The neutral In vacancy in In8 S3 Te12 (C2/c, no. 15) (indium chemical potential at its upper limit) was studied in r2SCAN+rVV10, where its formation energy equals 2.59 eV. The neutral Hf vacancy in Hf3 Zn5 (R-3m, no. 166) (hafnium chemical potential at its upper limit) was studied in DFT (r2SCAN), where its formation energy equals 1.26 eV. Within DFT (r2SCAN), the neutral Ag vacancy in Ag1 Au1 Hf1 Te4 Tl2 (Pccm, no. 49) (silver chemical potential at its upper limit) is found to have a formation energy of 0.77 eV. Within DFT (r2SCAN), the neutral O vacancy in Nd2 O3 (Ia-3, no. 206) (oxygen chemical potential at its upper limit) is found to have a formation energy of 6.66 eV. The neutral Pb vacancy in Pb1 S2 Sr1 (P4/mmm, no. 123) (lead chemical potential at its upper limit) was studied in r2SCAN+rVV10, where its formation energy equals 2.40 eV. Within DFT (r2SCAN), a neutral O vacancy in Pb5Ru8O26 (R-3m) (O-rich) is found to have a formation energy of 0.91 eV. Within DFT (r2SCAN), a neutral Bi vacancy in BiFeCl4 (Pban) (Bi-rich) is found to have a formation energy of 0.24 eV. Within DFT (r2SCAN), the neutral Sc vacancy in orthorhombic perovskite ScVO3 (scandium chemical potential at its upper limit) is found to have a formation energy of 5.66 eV.